1. Ta₈V (No. 139), Sc_Ta (14-fold site), 1 in 24: DFT (PBEsol) (remark: doubtful) substitution energy 0.81 eV
2. φ-AgIn₂, Sr_In, 1 in 16: DFT-LDA (remark: doubtful: it includes the strain energy of another functional's geometry) substitution energy -1.17 eV
3. Ti₆Pb₂O (No. 164), In_Pb, 1 in 6: DFT (PBEsol) substitution energy -0.27 eV
4. nevskite (BiSe) (P-3m1), Ta substituting for Bi (site 1 of 3), 1 in 18: r2SCAN+D3(BJ) substitution energy 0.52 eV